## Y$_3$AlN$_4$(11$\bar{2}$0) surface [R$\bar{3}$m], film thickness 5.0 Å
HSEsol results
ionization energy: 3.38 eV

## Al$_4$In$_2$TeSe$_3$S$_2$, two-dimensional crystal
HSE06@PBE results
remark: doubtful
ionization energy: 6.46 eV

## GeSc$_2$Te$_4$(100) surface [I$\bar{4}$m2], film thickness 8.7 Å
LDA results
ionization energy: 4.93 eV

## 3C-SiC [F-43m], (110) surface, 20.1 Å film, hydrogen-capped
HSE06@PBE results
ionization energy: 5.65 eV

## Ga$_2$AlAs$_3$(11$\bar{2}$0) surface [P3m1], film thickness 6.1 Å
r2SCAN results
ionization energy: 5.38 eV

## rhombohedral BN, two-dimensional crystal, 4-layer slab
rev-vdW-DF2 results
remark: doubtful
ionization energy: 5.62 eV

## BeCdZnSe3 [P3m1], (11-20) surface, 4.0 Å film
HSE06@PBE results
ionization energy: 6.64 eV

## wurtzite ZnS(10$\bar{1}$0) surface, film thickness 10.0 Å
HSE06@PBE results
ionization energy: 6.84 eV
measured: ZnS (phase not stated): ionisation energy 7.5 eV